[harmonic transition-state theory on RPBE//rev-vdW-DF2] SiH2Cl2(ads) → SiH2Cl(ads) + Cl(ads) over Cl-precovered (7.2 per nm²) Ru/Si-terminated RuSi(110) of the CsCl type, 0.97 nm² surface supercell (remark: the layer rearranges into a higher form than its reference, and a lower one may exist; the saddle has no imaginary mode on a rigid slab; the surface itself rearranges; the saddle is mainly another motion than the bond's breaking; the reactant is unbound in this method, so this means little): log10 of the forward rate constant in s⁻¹ (200 °C) = 4.3, log10 of the forward rate constant in s⁻¹ (300 °C) = 5.8, log10 of the forward rate constant in s⁻¹ (400 °C) = 6.9
[harmonic transition-state theory on RPBE//rev-vdW-DF2] CHCHNH_ads → CHCHN_ads + H_ads on aluminum-terminated NiAl(100): log10 of the forward rate constant in s⁻¹ (200 °C) = 0.3, log10 of the forward rate constant in s⁻¹ (300 °C) = 2.5, log10 of the forward rate constant in s⁻¹ (400 °C) = 4.1, log10 of the backward rate constant in s⁻¹ (300 °C, per site at unit coverages) = 0.2
[harmonic transition-state theory on RPBE//rev-vdW-DF2] SiH3Cl* → SiH2Cl* + H* on tetragonal MoSi2(112), Si-terminated, 4.0 PF3 nm⁻² precoverage, 1.24 nm² surface supercell (remark: an adsorbed state may be short-lived; the layer has a lower arrangement that the search missed; the search may have missed a lower arrangement of the layer; the reactant is unbound in this method, so this means little): log10 of the forward rate constant in s⁻¹ (200 °C) = 4.4, log10 of the forward rate constant in s⁻¹ (300 °C) = 5.6, log10 of the forward rate constant in s⁻¹ (400 °C) = 6.5
[harmonic transition-state theory on RPBE//rev-vdW-DF2] the reaction Ni(EtCp)2* → Ni(cyclo[C(CHCH3)CHCHCHCH])(EtCp)* + H* on Ni/Si-terminated NiSi(111) precovered with 7.8 Ni per nm², 1.54 nm² cell (remark: an adsorbate's ring lies on the surface, and has nearly left its metal; may be too fast, as any rise to the separated fragments isn't counted): log10 of the forward rate constant in s⁻¹ (200 °C) = 9.8, log10 of the forward rate constant in s⁻¹ (300 °C) = 10.5, log10 of the forward rate constant in s⁻¹ (400 °C) = 11.0
[harmonic transition-state theory on optB88-vdW//rev-vdW-DF2] surface reaction CH3CH(CH3)OH_ads → CH3CH(CH3)O_ads + H_ads on Ru(0001) with 5.9 × 10¹⁴ cm⁻² of preadsorbed CH3, 1.02 nm² surface supercell (remark: the same calculation in rev-vdW-DF2 missed its lab check on clean surfaces' barriers; may be too fast, as any rise to the separated fragments isn't counted): log10 of the forward rate constant in s⁻¹ (200 °C) = 8.5, log10 of the forward rate constant in s⁻¹ (300 °C) = 9.2, log10 of the forward rate constant in s⁻¹ (400 °C) = 9.7
[harmonic transition-state theory on optB88-vdW//rev-vdW-DF2] the reaction SiBr2Cl* → SiBrCl* + Br* on Sc/Si-terminated ScSi(010) (axes c < a < b) (remark: the same calculation in rev-vdW-DF2 missed its lab check on barriers; the saddle has no imaginary mode on a rigid slab; the barrier may be too low, as DFT didn't follow the whole path): log10 of the forward rate constant in s⁻¹ (200 °C) = 12.3, log10 of the forward rate constant in s⁻¹ (300 °C) = 12.3, log10 of the forward rate constant in s⁻¹ (400 °C) = 12.3, log10 of the backward rate constant in s⁻¹ (300 °C, per site at unit coverages) = 0.7
[harmonic transition-state theory on RPBE//rev-vdW-DF2] reaction MoH2Cp2* + O* → MoH2(cyclo[CCHCHCHCH])(Cp)* + OH* on Mo(110) precovered with 11.4 O per nm², 1.75 nm² surface supercell (remark: an adsorbate's ring lies on the surface, and has nearly left its metal; the layer rearranges into a lower form than its reference; the layer has a lower arrangement that the search missed; the barrier may be far too high, as the path may not begin at the reactant's lowest pose; the layer rearranges into a higher form than its reference, and a lower one may exist; may be too fast, as any rise to the separated fragments isn't counted): log10 of the forward rate constant in s⁻¹ (200 °C, per site at unit coverages) = -3.2, log10 of the forward rate constant in s⁻¹ (300 °C, per site at unit coverages) = -0.2, log10 of the forward rate constant in s⁻¹ (400 °C, per site at unit coverages) = 1.9
[harmonic transition-state theory on RPBE//rev-vdW-DF2] reaction Hf(N(CH3)2)3(NH3)(Cp)* → Hf(N(CH3)2)3(Cp)* + NH3* on Hf/N-terminated HfN(100): log10 of the forward rate constant in s⁻¹ (200 °C) = 10.3, log10 of the forward rate constant in s⁻¹ (300 °C) = 10.8, log10 of the forward rate constant in s⁻¹ (400 °C) = 11.1, log10 of the backward rate constant in s⁻¹ (300 °C, per site at unit coverages) = 6.7
[harmonic transition-state theory on r2SCAN+rVV10//rev-vdW-DF2] the reaction Ir(EtCp)(cod)* → Ir(cyclo[CCH2CH2CHCHCH2CH2CH])(EtCp)* + H* on Ir(211) precovered with 7.7 NH per nm², 1.82 nm² cell, cod: 1,5-cyclooctadiene (remark: the same calculation in rev-vdW-DF2 missed its lab check on clean surfaces' barriers; an adsorbed state may be short-lived; may be too fast, as any rise to the separated fragments isn't counted): log10 of the forward rate constant in s⁻¹ (200 °C) = 5.3, log10 of the forward rate constant in s⁻¹ (300 °C) = 6.6, log10 of the forward rate constant in s⁻¹ (400 °C) = 7.6
[harmonic transition-state theory on optB88-vdW//rev-vdW-DF2] reaction Al(CH3CH(CH2)CH3)3* → Al(CH3CH(CH2)CH3)2* + CH3CH(CH2)CH3* on Al-terminated θ-CuAl2(001) precovered with 5.5 I per nm², 1.83 nm² surface supercell (remark: the same calculation in rev-vdW-DF2 missed its lab check on clean surfaces' barriers; it may split as it lands; the surface itself rearranges; the layer rearranges into a higher form than its reference, and a lower one may exist; the search may have missed a lower arrangement of the layer; only an estimate, as no saddle converged; may be too fast, as any rise to the separated fragments isn't counted): log10 of the forward rate constant in s⁻¹ (200 °C) = 1.7, log10 of the forward rate constant in s⁻¹ (300 °C) = 3.4, log10 of the forward rate constant in s⁻¹ (400 °C) = 4.6
[harmonic transition-state theory on RPBE//rev-vdW-DF2] Al(C2H5)Cl2(ads) → AlCl2(ads) + C2H5(ads) on mixed-terminated (Al/Ru) RuAl(110): log10 of the forward rate constant in s⁻¹ (200 °C) = 8.9, log10 of the forward rate constant in s⁻¹ (300 °C) = 9.6, log10 of the forward rate constant in s⁻¹ (400 °C) = 10.1, log10 of the backward rate constant in s⁻¹ (300 °C, per site at unit coverages) = 10.0, log10 of the reaction probability per collision from the gas (300 °C) = -0.1
[harmonic transition-state theory on rev-vdW-DF2] CH3NH(ads) → CH2NH(ads) + H(ads) on HfSi(210) (Si termination, b < c < a setting) (remark: this method missed its lab check on barriers): log10 of the forward rate constant in s⁻¹ (200 °C) = 5.2, log10 of the forward rate constant in s⁻¹ (300 °C) = 6.6, log10 of the forward rate constant in s⁻¹ (400 °C) = 7.5, log10 of the backward rate constant in s⁻¹ (300 °C, per site at unit coverages) = 7.3
[harmonic transition-state theory on rev-vdW-DF2] elementary step NH2* → NH* + H* on NH-precovered Rh(211) (9.4 NH/nm²), 1.07 nm² surface supercell (remark: this method missed its lab check on clean surfaces' barriers): log10 of the forward rate constant in s⁻¹ (200 °C) = -3.4, log10 of the forward rate constant in s⁻¹ (300 °C) = -0.5, log10 of the forward rate constant in s⁻¹ (400 °C) = 1.5, log10 of the backward rate constant in s⁻¹ (300 °C, per site at unit coverages) = 5.5
[harmonic transition-state theory on optB88-vdW//rev-vdW-DF2] bond-breaking step that turns adsorbed SiHCl2 into adsorbed SiHCl plus chlorine adatom on Si/Ti-terminated Ti5Si3(0001) (remark: the same calculation in rev-vdW-DF2 missed its lab check on barriers; the program warned about an electronic state; no saddle was found on the path): log10 of the forward rate constant in s⁻¹ (200 °C) = 10.2, log10 of the forward rate constant in s⁻¹ (300 °C) = 10.9, log10 of the forward rate constant in s⁻¹ (400 °C) = 11.5, log10 of the backward rate constant in s⁻¹ (300 °C, per site at unit coverages) = -0.4
[harmonic transition-state theory on optB88-vdW//rev-vdW-DF2] reaction Zr(CH3O)(MeCp)2(CH3)* + H* → Zr(CH3O)(MeCp)2* + CH4* on Al-terminated D023-ZrAl3(110) (remark: the same calculation in rev-vdW-DF2 missed its lab check on barriers): log10 of the forward rate constant in s⁻¹ (200 °C, per site at unit coverages) = 3.8, log10 of the forward rate constant in s⁻¹ (300 °C, per site at unit coverages) = 5.2, log10 of the forward rate constant in s⁻¹ (400 °C, per site at unit coverages) = 6.2, log10 of the backward rate constant in s⁻¹ (300 °C, per site at unit coverages) = -4.6
[harmonic transition-state theory on RPBE//rev-vdW-DF2] the reaction NH3* + F* → NH2* + HF* on Al-terminated Ni2Al3(10-11) (remark: a lower minimum lies just before the saddle): log10 of the forward rate constant in s⁻¹ (200 °C, per site at unit coverages) = -3.3, log10 of the forward rate constant in s⁻¹ (300 °C, per site at unit coverages) = -0.6, log10 of the forward rate constant in s⁻¹ (400 °C, per site at unit coverages) = 1.3
[harmonic transition-state theory on RPBE//rev-vdW-DF2] cyclo[CH(O)CHCHCHCHCH]* → C6H6* + O* on W(110): log10 of the forward rate constant in s⁻¹ (200 °C) = 11.2, log10 of the forward rate constant in s⁻¹ (300 °C) = 11.6, log10 of the forward rate constant in s⁻¹ (400 °C) = 11.9, log10 of the backward rate constant in s⁻¹ (300 °C, per site at unit coverages) = -6.2